With ωB97X-D3(BJ), we obtain for gaseous TaCl4I⁻ (doublet, anion of: tetrachloroiodotantalum) a largest Cl–Ta–I bond angle of 179 °.